At the DD-PBE0 on HSE06 geometries level, Y on Zr's site next to a vacancy of O in monoclinic ZrO2 in P21/c (charge 0, spin 1/2, on the O site with 3 Zr at a mean 2.09 Å, about C1 symmetry, nucleus: Zr with 7 O at 2.06 to 2.27 Å, 3.4 Å from the atom with the most spin) (remark: hardly checked against measurements for such a metal; the orbital term is left out, and may be large; the isotropic part lacks core polarization) shows an axial ⁹¹Zr hyperfine coupling b (A∥ = a + 2b) of -0.43 MHz. According to r²SCAN-D4/SMD//B3LYP-D4, the aqueous cleavage of the Al-O bond of [Al(OH)3-OSi(OH)3]⁻ (a cluster model of a silicate of Al) by HF2⁻ (3 further explicit waters, etchant at 1 mol/L, a path on which the metal first binds the new group) (remark: this method missed its lab check; continuum solvation is poor at so high a charge; includes the metal's uptake of water; the metal may hold too few waters; forms with a further bridge, which can be much lower, were left out) has a Gibbs energy of the first transition state relative to the separated reactants (Al-F forms and H transfer, 25 °C) of 17.1 kJ/mol and a Gibbs energy of the second transition state relative to the separated reactants (Al-F forms, 25 °C) of -22.5 kJ/mol.